1. a-InGaZnO$_4$ at a low density of 5.53 g/cm³, H atom (neighbours Zn at 1.79 Å (which has 4 O), Zn at 1.82 Å (4 O); nearest O at 2.42 and 2.57 Å) with the most spin in its sphere at interstitial H (charge 0; as H on metal; nearest metals Zn at 1.8 Å, Zn at 1.8 Å, Zn at 3.4 Å, Zn at 3.4 Å and Ga at 3.5 Å): LAK on r²SCAN geometries (remark: a learned potential made the glass; this form is never the stable one in HSE06) isotropic ¹H HFCC 894 MHz, principal hyperfine parameter A$_{ii}$ of ¹H (smallest in magnitude) 892 MHz, A$_{mid}$(¹H) (hyperfine principal value of intermediate magnitude) 894 MHz, largest-magnitude eigenvalue of the ¹H hyperfine matrix 896 MHz